Calculated properties

r2SCAN predicts that In1 Pd6 Ti1 [P4/mmm] (remark: metallic, and in good metals electrons carry most of the heat) has a carrier thermal conductivity at 300 K according to the Wiedemann–Franz law of 47 W/mK, a bulk-to-shear modulus ratio of 2.65, a longitudinal sound velocity of 4.94 km s⁻¹, a transverse speed of sound of 2.47 km s⁻¹, a vm of 2.77 km s⁻¹, a Debye characteristic temperature of 332 K and a κL,min of 0.89 W/mK.